Compound & Symmetry & Case & Theory & Remark & Result \\
\hline
Cr3InN4 & Pm-3m & - & DFT (LDA) & not the ground state; doubtful & density of states N(E) averaged over approximately E_F ± 0.2 eV 0.905 states/eV per atom; spin polarisation in the vicinity of the Fermi level 75.59 % \\
Ni3PtGe2Si2 & Pm & under 1.5 GPa & DFT (PBE) & - & density of states N(E) averaged over approximately E_F ± 0.2 eV 0.329 states/eV per atom \\
NbWSSe3 & P3m1 & +3% biaxial strain in the (0001) plane & optB86b-vdW & - & density of states N(E) averaged over approximately E_F ± 0.2 eV 0.512 states/eV per atom \\
MoW4N5 & P-6m2 & -0.5% uniaxial deformation along [0001] & DFT (r2SCAN) & - & density of states N(E) averaged over approximately E_F ± 0.2 eV 0.524 states/eV per atom; elastic strain energy 0.487 meV/atom; tension-positive uniaxial stress -2.734 GPa \\
V3B4 & Immm & -1.6% biaxial strain in the (001) plane & optB88-vdW & - & density of states N(E) averaged over approximately E_F ± 0.2 eV 0.411 states/eV per atom; elastic strain energy 9.337 meV/atom; avg. in-plane stress (+ = tension) -11.06 GPa \\
Ni3Pd3FeMn & P4mm & - & DFT (PBE) & - & density of states N(E) averaged over approximately E_F ± 0.2 eV 0.693 states/eV per atom; spin polarisation in the vicinity of the Fermi level -47.09 %; largest single-site spin moment (m_max) 3.475 μB \\
Sr2CoO2I2 & - & sheet & DFT (PBE) & - & density of states N(E) averaged over approximately E_F ± 0.2 eV 0.318 states/eV per atom; spin polarisation in the vicinity of the Fermi level -77.39 %; largest single-site spin moment (m_max) 2.326 μB \\
Sr2ScReO6 & Fm-3m & +1.5% biaxial strain in the (001) plane & DFT (r2SCAN) & - & density of states N(E) averaged over approximately E_F ± 0.2 eV 0.284 states/eV per atom \\